First-principles data

[PBEsol on HSE06 geometries] wurtzite GaN (P63mc), In on Ga's site next to a vacancy of N, charge +2, spin 1/2, about Cs symmetry, nucleus: Ga with 3 N at 1.88 to 1.89 Å, 3.32 Å from the atom with the most spin, mean of 2 alike: nuclear quadrupole coupling constant (NQCC) of gallium-69 = 86.1 MHz, net unpaired spin inside the atomic Voronoi polyhedron = 0.108 electrons